Calculated properties

When Cd-site vanadium in chalcopyrite As₂CdSi (1/8 substitution) is calculated with GGA-PBEsol, the cell spin magnetic moment is 3 Bohr magnetons and the maximum site-projected spin moment is 2.210 Bohr magnetons. We ran GGA-PBEsol on Cu substituting for Sn in SnZrCl6 [R-3] (1 in 4) and found that its cell spin magnetic moment is 1 Bohr magnetons and its maximum site-projected spin moment is 0.473 Bohr magnetons. When Ge-site In (InGe) (site 1 of 2) in Ge₂N₈Si₃Sn [Pm, No. 6] (1/4 substitution) is calculated with GGA-PBEsol (remark: doubtful: the moment doesn't fit the electron count, so bands are partly filled on this k-mesh), the cell spin magnetic moment is 0.654 Bohr magnetons and the maximum site-projected spin moment is 0.190 Bohr magnetons. When a neutral Bi vacancy in SrBi2O6 [P-31m] (27-atom cell) is calculated with GGA-PBEsol, the cell spin magnetic moment is 3 Bohr magnetons and the maximum site-projected spin moment is 0.438 Bohr magnetons. We ran GGA-PBEsol on As substituting for Te in MgCd2HgTe4 [I-4] (1 in 16) (remark: doubtful) and found that its cell spin magnetic moment is 0.228 Bohr magnetons and its maximum site-projected spin moment is 0.043 Bohr magnetons. We ran GGA-PBEsol on In-site Pb (PbIn) in Ga₂InN₃ [Pmn2₁, No. 31] (1/4 substitution) (remark: doubtful) and found that its cell spin magnetic moment is 0.122 Bohr magnetons and its maximum site-projected spin moment is 0.025 Bohr magnetons. When In-site Ge (GeIn) (next to 3 As and 1 P) in Al₄As₃In₂P₃ [P3m1, No. 156] (1/8 substitution) is calculated with r²SCAN+D3(BJ)-ATM (remark: doubtful: the moment doesn't fit the electron count, so bands are partly filled on this k-mesh), the cell spin magnetic moment is 0.555 Bohr magnetons and the maximum site-projected spin moment is 0.082 Bohr magnetons. When the neutral H interstitial (Hᵢ) in Ca₃InN₃ [P6₃/m, No. 176] (supercell size: 28 atoms) is calculated with PBEsol+D3(BJ), the cell spin magnetic moment is 0.937 Bohr magnetons and the maximum site-projected spin moment is 0.105 Bohr magnetons. We ran DFT-LDA on Se-site Br (BrSe) (site 2 of 3) in GeNa₂Se₃ [P2₁/c, No. 14] (1/24 substitution) and found that its cell spin magnetic moment is 0.998 Bohr magnetons and its maximum site-projected spin moment is 0.138 Bohr magnetons. We ran mBEEF on O-site Cl (Cl_O) (2-fold site) in K₃O₈V₂Y [P3̄m1, No. 164] (doped with 12.5% chlorine) and found that its cell spin magnetic moment is 1 Bohr magnetons and its maximum site-projected spin moment is 0.986 Bohr magnetons. We ran GGA-PBEsol on a substitutional Re impurity (RePd) in Pd [Fm3̄m, No. 225] (doped with 12.5% rhenium) (remark: doubtful) and found that its cell spin magnetic moment is 0.848 Bohr magnetons. When a neutral Ba vacancy defect (VBa) (site 2 of 2) in Ba₃Fe₂O₉Sn [P4/mmm, No. 123] (supercell size: 30 atoms) is calculated with r²SCAN (remark: doubtful), the cell spin magnetic moment is 15.88 Bohr magnetons. When S-site Se (SeS) (next to 2 Cr, 1 Ga and 1 Ti) in Cr₂GaS₈Ti₂ [Imm2, No. 44] (1/16 substitution) is calculated with M06-SX, the cell spin magnetic moment is 14 Bohr magnetons and the maximum site-projected spin moment is 3.163 Bohr magnetons. When Zn-site Cu (CuZn) in perovskite GeO₃Zn [Pnma, No. 62] (1/8 substitution) is calculated with GGA-PBEsol, the cell spin magnetic moment is 1 Bohr magnetons and the maximum site-projected spin moment is 0.604 Bohr magnetons. We ran r²SCAN+D3(BJ) on a neutral Sb vacancy (site 2 of 3) in Al4AsSb3 [P3m1] (72-atom cell) (remark: doubtful: the moment doesn't fit the electron count, so bands are partly filled on this k-mesh) and found that its cell spin magnetic moment is 0.500 Bohr magnetons and its maximum site-projected spin moment is 0.059 Bohr magnetons. When Ir substituting for Bi (6-fold site) in BiO2 [P-1] (1 in 12) is calculated with GGA-PBEsol, the cell spin magnetic moment is 2 Bohr magnetons and the maximum site-projected spin moment is 0.809 Bohr magnetons. When a neutral As vacancy defect (VAs) (site 2 of 2) in As₃Rb₂ [Fmmm, No. 69] (supercell size: 30 atoms) is calculated with r²SCAN+rVV10, the cell spin magnetic moment is 1 Bohr magnetons and the maximum site-projected spin moment is 0.155 Bohr magnetons. We ran WC on Ge substituting for Ga (site 2 of 2) in GaAl2P3 [P3m1] (1 in 8) (remark: doubtful: the moment doesn't fit the electron count, so bands are partly filled on this k-mesh) and found that its cell spin magnetic moment is 0.556 Bohr magnetons and its maximum site-projected spin moment is 0.053 Bohr magnetons. We ran r²SCAN+rVV10 on W-site Na (NaW) in NiO₄W [P2/c, No. 13] (1/4 substitution) (remark: not the ground state) and found that its cell spin magnetic moment is 5 Bohr magnetons and its maximum site-projected spin moment is 0.989 Bohr magnetons. When Zn-site In (InZn) (site 2 of 2) in BeTe₂Zn [Cm, No. 8] (1/8 substitution) is calculated with DFT-LDA (remark: doubtful), the cell spin magnetic moment is 0.319 Bohr magnetons and the maximum site-projected spin moment is 0.050 Bohr magnetons. We ran vdW-DF on O-site C (CO) in akimotoite (MgO₃Si) (1/42 substitution) and found that its cell spin magnetic moment is 2 Bohr magnetons and its maximum site-projected spin moment is 1.388 Bohr magnetons. When a neutral Se vacancy defect (VSe) (next to 3 Ba, 1 Ca and 2 Sr) in Ba₂CaSe₄Sr [P2/m, No. 10] (supercell size: 32 atoms) is calculated with GGA-PBEsol (remark: doubtful: the moment doesn't fit the electron count, so bands are partly filled on this k-mesh), the cell spin magnetic moment is 0.513 Bohr magnetons and the maximum site-projected spin moment is 0.017 Bohr magnetons. We ran rVV10 on a neutral S vacancy defect (VS) in F₂MnO₆S₂ [P3̄, No. 147] (supercell size: 33 atoms) (remark: doubtful) and found that its cell spin magnetic moment is 9 Bohr magnetons. When a neutral P vacancy defect (VP) (site 4 of 4) in B₃P₂Sb [P3m1, No. 156] (supercell size: 48 atoms) is calculated with r²SCAN, the cell spin magnetic moment is 1 Bohr magnetons.